Simulation summary

formula; symmetry; system; functional; density of states within about 0.4 eV of the Fermi level [states/eV per atom]
tetragonal GePt₂; No. 139; Al dopant on a Ge site (AlGe), 1/8 substitution; r2SCAN; 0.275